| Crystal | System | Functional | Remark | log10 rate constant (cm3 molecule-1 s-1, 100 °C, high-P limit) | log10 rate constant (cm3 molecule-1 s-1, 200 °C, high-P limit) | log10 rate constant (cm3 molecule-1 s-1, 300 °C, high-P limit) | log10 rate constant (cm3 molecule-1 s-1, 400 °C, high-P limit) |
|---|---|---|---|---|---|---|---|
| the gas-phase ligand exchange Hf(CH3O)4 + Si2H6 → HfH(CH3O)3 + CH3OSiH2SiH3 | - | transition-state theory with Eckart tunneling on r²SCAN-D4//ωB97X-D3(BJ) | not checked against measurements | -20.3 | -18.2 | -17.3 | -16.7 |
| the gas-phase ligand exchange Rh(acac)(cod) + BH3 → RhH(cod) + BH2OC(CH3)(CHC(CH3)(O)) | acac: acetylacetonate, cod: 1,5-cyclooctadiene | transition-state theory with Eckart tunneling on r²SCAN-D4//ωB97X-D3(BJ) | not checked against measurements; a lower saddle may exist; overstated, as the saddle lies below the reactants | -13.7 | -13.7 | -13.6 | -13.6 |
| gas-phase ligand exchange SiH2Cl2 + Al(N(CH3)2)3 → SiHCl2N(CH3)2 + AlH(N(CH3)2)2 | - | transition-state theory with Eckart tunneling on ωB97M-V//ωB97X-D3(BJ) | not checked against measurements; a lower saddle may exist; overstated, as the saddle lies below the reactants | -15.6 | -15.7 | -15.7 | -15.7 |
| the gas-phase silylation MoHCp(CO)3 + SiH4 → Mo(SiH3)Cp(CO)3 + H2 | - | transition-state theory with Eckart tunneling on r²SCAN-D4//ωB97X-D3(BJ) | not checked against measurements; part of the path wasn't followed, so the barrier may be higher | -37.2 | -32.0 | -28.6 | -26.1 |
| gas-phase abstraction Ru(cymene)(chd) + OH → Ru(cyclo[C(CH(CH3)2)CHCHC(CH2)CHCH])(chd) + H2O | chd: 1,3-cyclohexadiene, cymene: p-cymene | transition-state theory with Eckart tunneling on PBE0-D3(BJ)//ωB97X-D3(BJ) | not checked against measurements; overstated, as the saddle lies below the reactants | -9.3 | -9.2 | -9.3 | -9.5 |
| gas-phase conversion of WOF$_4$ to WO(SiH$_3$)F$_3$ via silylation by SiH$_4$ with release of HF | - | transition-state theory with Eckart tunneling on CCSD(T)//ωB97X-D3(BJ) (ωB97X-V for some structures) | not checked against measurements; its basis overbinds saddles with such heavy atoms, so the barrier is probably too low | -39.5 | -33.8 | -30.1 | -27.4 |
| the gas-phase reaction Si(CH3)3(N(CH3)2) + SiF(OH)(OSiH3)2 → Si(CH3)3(OSiF(OSiH3)2) + HN(CH3)2 | second reactant: a molecular model of a silanol beside a fluoride; surface modeled: silica | transition-state theory with Eckart tunneling on ωB97M-V//ωB97X-D3(BJ) | not checked against measurements | -20.5 | -19.9 | -19.5 | -19.3 |
| metathesis reaction Rh(CH$_2$CHCH$_2$)(CO)$_2$ + BH$_3$ → RhH(CO)$_2$ + BH$_2$CH$_2$CHCH$_2$ in the gas phase | - | transition-state theory with Eckart tunneling on PW6B95-D3(BJ)//ωB97X-D3(BJ) | not checked against measurements; in ωB97M-V at 300 °C it's limited by the products' separation, so only an upper bound; overstated, as the saddle lies below the reactants | -19.3 | -16.6 | -14.8 | -13.6 |